Calculated properties

r2SCAN with a full core hole predicts that an O atom (neighbours Zn at 1.94 Å (which has 4 O), Zn at 1.96 Å (4 O), In at 2.09 Å (6 O), In at 2.29 Å (5 O)) in amorphous In-Ga-Zn-O (In:Ga:Zn = 3:1:1) (pristine structure from quench run 6, 1 eV line broadening, absolute energy scale set by the measured peak of ZnO) (remark: not checked against measurements; a learned potential made the glass) has a peak cross-section of the O K-edge absorption (1st of 4 peaks) of 1.05 Mb, a peak cross-section of the O K-edge absorption (2nd of 4 peaks) of 0.74 Mb, a peak cross-section of the O K-edge absorption (3rd of 4 peaks) of 0.45 Mb and a peak cross-section of the O K-edge absorption (4th of 4 peaks) of 0.45 Mb.
r2SCAN+rVV10 predicts that an MFM capacitor at 0 V (ferroelectric: Pca21 Hf0.5Zr0.5O2 (001), both electrodes: Nb (001)) (8 cation planes thick, ordered alloy, bcc Nb strained to fit the film, abrupt single-domain model, polarization counted from cubic fluorite, planes counted from the interface that the polarization points away from) (remark: not checked against measurements) has a mean cation Bader charge in cation plane 1 of 2.44 e, a mean cation Bader charge in cation plane 2 of 2.67 e, a mean cation Bader charge in cation plane 3 of 2.67 e, a mean cation Bader charge in cation plane 4 of 2.67 e, a mean cation Bader charge in cation plane 5 of 2.67 e and a mean cation Bader charge in cation plane 6 of 2.67 e.
DFT-PBEsol predicts that a kink in the [011]-oriented step on the (100) surface of Cu (Fm-3m, No. 225) (calculated on vicinal (29 -5 3) with 9.1 Å wide terraces and a kink–kink distance of 10.1 Å, no reconstruction) (remark: the same calculation in r2SCAN+rVV10 missed its lab check; not converged with the slab's thickness or the k-mesh) has a mean distance between thermal kinks (estimated at 25 °C for independent kinks) of 33 nm and a mean distance between thermal kinks (estimated at 200 °C for independent kinks) of 4.4 nm.
PBE0-D3(BJ)/SMD//B3LYP-D4 gives aqueous-phase rupture of the Ti–O linkage in Ti(OH)3-OTi(OH)3, a cluster mimicking TiO2, by a pair of HF molecules (3 extra explicit H2O, [preassociated etchant] = 1 M, via initial coordination of the entering group to the metal) (remark: this method missed its lab check; the change with temperature is unreliable; the metal has fewer neighbors than in many solids, so may react far more easily than its film; the metal may hold too few waters; ωB97M-V's barriers on metals are below measured ones; forms with a further bridge, which can be much lower, were left out) a log10 of the Eyring rate per bond in s⁻¹ (80 °C, 1 mol/L of preassociated etchant) of 5.7.
DD-PBE0 on HSE06 geometries predicts that Cd_Ga-Cd_Ga in GaP (charge -1, spin 1/2, about C2v symmetry, nucleus: P with 4 Ga at 2.36 to 2.37 Å, 7.72 Å from the atom with the most spin, mean of 2 alike) has a net spin on the atom (in its Voronoi cell) of 0.027 electrons.
PBEsol on r2SCAN geometries predicts that vacancy-assisted In migration in MoSi2 (I4/mmm, No. 139) (occupying the Si lattice site, associated with a missing Si atom) (remark: not checked against measurements; activation energies built on it missed their lab check) has a migration barrier (within the (001) plane) of 0.84 eV, a upper bound on the migration barrier (in all three dimensions) of 1.69 eV and a top of the highest hop in which the guest moves (above the lowest guest-vacancy pair) of 0.43 eV.
rev-vdW-DF2 predicts that the reaction Co(acac)2* → Co(acac)* + acac* on Si-terminated CoSi2(111) precovered with 2.7 N(CH3)2 per nm² (1.49 nm² cell, acac: acetylacetonate) has a Co-O distance in the transition state (breaking bond) of 2.17 Å, a magnitude of the transition state's imaginary frequency (rigid slab) of 52 cm-1, a net Bader charge on the adsorbate in the transition state of -0.86 e and a zero-point correction to the forward barrier of -0.06 eV.
LAK on r2SCAN geometries gives an H atom (of a hydroxyl; nearest O at 0.980 and 1.90 Å; its O has In at 2.20 Å (which has 6 O), In at 2.24 Å (5 O), In at 2.26 Å (5 O)) at interstitial H (charge +1; as a hydroxyl; nearest metals Zn at 2.5 Å, Ga at 2.6 Å, In at 2.6 Å, In at 2.7 Å and In at 2.7 Å) in amorphous In-Ga-Zn-O (In:Ga:Zn = 2:3:1) (remark: such values missed their lab check, which had only other elements; a learned potential made the glass) a quadrupole coupling C_Q of ²H of 0.249 MHz and a field-gradient asymmetry η of 0.07.
r2SCAN+rVV10 with HSE06 band edges gives the point defect Re_Ga in GaSb (remark: an unsure finite-size correction; spin-orbit coupling matters here, and is left out; less sure for a partly filled d or f shell; a charge may not be stable) a transition level above valence band (0/-1) of 0.84 eV and a transition level below conduction band (0/-1) of 0.04 eV.
RPBE gives Al2Pt (Fm-3m, No. 225) (fluorite structure, strained along the (100) plane normal with transverse dimensions clamped) (remark: past the first instability in r2SCAN) a true tensile stress (at 27% tensile strain) of 23.5 GPa, a true tensile stress (at 30% tensile strain) of 24.6 GPa, a true tensile stress (at 33% tensile strain) of 25.4 GPa, a true tensile stress (at 36% tensile strain) of 26.1 GPa, a true tensile stress (at 39% tensile strain) of 26.5 GPa and a true tensile stress (at 42% tensile strain) of 26.7 GPa.
DFT-r2SCAN gives H_i in a-In-W-O (In:W = 14:1) (remark: a learned potential made the glass; the activation energy is too high, to judge by measurements on In-Ga-Zn oxides) a standard deviation over samples of the long-range migration barrier from the deepest site (charge +1) of 0.18 eV.
PBEsol on r2SCAN geometries predicts that an extra Sc atom in hydrogenated amorphous silicon carbide (SiC:H) with 42% H (charge +1, mean over cells) (remark: not checked against measurements; the glass is a bond-switching model; a lower path may be missing) has a barrier to migrate 10 Å from its lowest site of 2.77 eV.
rev-vdW-DF2 predicts that the reaction Al(CH3)2(Cp)* → Al(CH3)2* + (Cp)* on Al/Cu-terminated η2-CuAl(001) (axes b < c < a) has a Al-C distance in the transition state (breaking bond) of 3.32 Å, a magnitude of the transition state's imaginary frequency (rigid slab) of 49 cm-1, a net Bader charge on the adsorbate in the transition state of -1.41 e and a zero-point correction to the forward barrier of -0.04 eV.
DFT-r2SCAN gives the point defect W_Ge in tetragonal GeO2 (q = +2) a displacement of W from the lattice site of 0.00 Å.
DFT-HSE06 predicts that the point defect Y_Pb in rock-salt PbSe (Fm-3m, No. 225) (remark: a further charge may be stable; this method missed its lab check) has a highest stable charge of 1 e and a lowest stable charge of 0.00 e.
r2SCAN+rVV10 predicts that the reaction Y-O-H* + AlMe3 → Y-O-AlMe2* + CH4 (next cycle's ligand exchange; following O-H* + YCp3 → O-Y(C5H5)2* + CpH and then O-Y(C5H5)2* + H2O → O-Y(C5H5)(OH)* + CpH and then O-Y(C5H5)(OH)* + H2O → O-Y(OH)2* + CpH; the grafted Y is bonded to three O and one OH of the surface) on α-cristobalite SiO2(101) with 4.9 single silanols per nm² (1.63 nm² cell) (remark: a surface group had already gained or lost an atom, unlike in the equation; the starting fragment isn't quite the equation's) has a highest occupied level of the slab (after the step, with any gaseous product gone, relative to vacuum) of -5.73 eV, a lowest unoccupied level of the slab (after the step, with any gaseous product gone, relative to vacuum) of -1.55 eV and a change in the cell's outward dipole (after the step, with any gaseous product gone, from the surface before the step) of -0.20 e Å.
DFT-HSE06 predicts that Be_Ga-Fe_Ga in GaN (charge 0, spin 3, about C1 symmetry, nucleus: Ga with 4 N at 1.95 Å, 3.17 Å from the atom with the most spin) (remark: a state with opposed spins is lower; not HSE06's ground state; the isotropic part lacks core polarization) has a principal ⁶⁹Ga hyperfine value (smallest in size) of 4.18 MHz, a principal ⁶⁹Ga hyperfine value (middle in size) of 4.79 MHz and a principal ⁶⁹Ga hyperfine value (largest in size) of 7.00 MHz.
DFT-r2SCAN gives bcc Mo Σ5 (310)[001] symmetrical tilt grain boundary with V impurity (one solute per 0.78 nm² of boundary area) (remark: this method missed its lab check) a segregation energy from a substitutional site in bulk Mo (negative if bound) (most stable site) of 0.05 eV.
HSE06 ΔSCF on r2SCAN+rVV10 geometries predicts that a Cl atom (bonded to Mg of the surface) of the adsorbed product of the step TiCl4 → TiCl3* + Cl* on bare (100) face of MgO (coverage 0.71 × 10¹⁴ cm⁻²) (remark: not checked against measurements; the product may have lower forms) has a core-level Cl 2p3/2 binding-energy shift (relative to Cl bonded to Ti in gaseous TiCl4) of -5.29 eV.
rev-vdW-DF2 gives CH(a) → C(a) + H(a) over the Si/Ti-terminated Ti5Si3(0001) facet (remark: this method missed its lab check; the program warned about an electronic state) an activation barrier from the adsorbed reactant of 0.83 eV.
RPBE//rev-vdW-DF2 gives CHCHCHC* + O* → CCHCHC* + OH* on Rh(100) an activation barrier from the separately adsorbed reactants of 0.84 eV.
DFT-r2SCAN predicts that an O atom (bonded to 2 In and 1 Zn; to 2 In and 2 Zn without the defect; 3.78 Å from the defect) at interstitial H (charge +1; as a hydroxyl; nearest metals Ga at 2.3 Å, Zn at 2.4 Å, Zn at 2.4 Å, Ga at 2.7 Å and Zn at 2.7 Å) in amorphous In-Ga-Zn-O (In:Ga:Zn = 1:3:2) (remark: such values missed their lab check; a learned potential made the glass) has a quadrupole coupling C_Q of ¹⁷O of 4.13 MHz and a field-gradient asymmetry η of 0.43.
rev-vdW-DF2 predicts that an ordered monolayer of the phosphonic acid C11H26NO3P (R-PO(OH)2 → RPO3H* + H*, R = 11-aminoundecyl, H* on a surface anion) on clean (10-10) facet of AlN (2-molecule cell, 4.32 molecules/nm²) (remark: not checked against measurements; protons moved, so the layer isn't quite the equation's product; the molecules pull a cation off the surface, and may etch it) has a reaction energy per molecule (from the uncoated surface and the gas, negative if favourable) of -6.51 eV and a reaction energy per area (from the uncoated surface and the gas, negative if favourable) of -28.1 eV/nm².
B3LYP-D4/C-PCM with 12 explicit outer waters gives [BaCl(H2O)7]⁺(aq) (triangular dodecahedron, spin multiplicity 1) (remark: a structure keeps a stray imaginary mode) a number of hydrogen bonds accepted from the outer waters of 8.
rev-vdW-DF2 predicts that the reaction Al(iPr-amd)(CH3)* → Al(iPr-amd)* + CH3* on Co(0001) (iPr-amd: N,N'-diisopropylacetamidinate) (remark: this method missed its lab check) has an activation barrier from the adsorbed reactant of 1.50 eV.
LAK on r2SCAN geometries predicts that a Zn atom (bonded to 4 O; 3.76 Å from the defect) at interstitial H (charge -1; as H on metal; nearest metals Zn at 1.9 Å, In at 2.0 Å, Zn at 2.1 Å, Zn at 2.8 Å and In at 3.3 Å) in amorphous In-Zn oxide (In:Zn = 2:1) (remark: such values missed their lab check; a learned potential made the glass; usually not the lowest form at this charge) has a quadrupole coupling C_Q of ⁶⁷Zn of 13.1 MHz.
PBEsol on r2SCAN geometries predicts that interstitial Cs in amorphous La2O3 (E_F halfway between the valence and conduction band edges) (remark: not checked against measurements; a learned potential made the glass; this method may prefer other sites) has a most stable charge state of 1 e.
PBEsol on HSE06 geometries predicts that Si_Hf-v_O in HfO2 (Pca2_1, No. 29) (charge -3, spin 1/2, on the O site with 3 Hf at a mean 2.10 Å, about C1 symmetry, nucleus: Si with 2 O at 1.76 to 1.79 Å and 2 Hf at 2.59 to 2.83 Å, part of the defect and with the most spin) (remark: the electron may be partly the host's own; the isotropic part lacks core polarization) has an isotropic ²⁹Si hyperfine coupling a of -199 MHz and an axial ²⁹Si hyperfine coupling b (A∥ = a + 2b) of -22.5 MHz.
r2SCAN with HSE06 band edges predicts that the point defect Pd_La in rhombohedral perovskite AlLaO3 (remark: such peaks were too low in GaN) has an emission peak if radiative (electron capture at charge -1) of 1.49 eV.
optB86b-vdW on r2SCAN geometries gives vacancy-assisted Mg migration in TiSi2 (Cmcm, No. 63) (on the Si site, paired with a V_Si, axes a < c < b, rich limits from the pure elements or spontaneous vacancy formation, competing phases ignored) (remark: the same calculation in r2SCAN missed its lab check; diffusion in real samples may be far faster) an activation energy of diffusion with equilibrium vacancies (Ti-rich) of 0.60 eV and an activation energy of diffusion with equilibrium vacancies (Si-rich) of 1.44 eV.
G0W0@ωB97X-D3(BJ)//ωB97X-D3(BJ) gives gaseous InMe2(dmp) (name: (3-dimethylaminopropyl)dimethylindium (DADI)) (remark: not checked against measurements) a binding energy of occupied level 8 (counted from the highest, with levels of like energy grouped) of 13.2 eV, a binding energy of occupied level 9 (counted from the highest, with levels of like energy grouped) of 13.8 eV, a binding energy of occupied level 10 (counted from the highest, with levels of like energy grouped) of 14.6 eV, a binding energy of occupied level 11 (counted from the highest, with levels of like energy grouped) of 15.1 eV, a binding energy of occupied level 12 (counted from the highest, with levels of like energy grouped) of 16.0 eV and a binding energy of occupied level 13 (counted from the highest, with levels of like energy grouped) of 16.9 eV.
ωB97X-D3(BJ) gives the transition state of the gas-phase ligand metathesis of Al(CH3)2Cl with SnCl4 yielding Al(CH3)Cl2 and Sn(CH3)Cl3 (reaction path with 2S+1 = 1) a Sn-C distance (forming bond) of 2.72 Å and a Sn-C Mayer bond order (forming bond) of 0.31.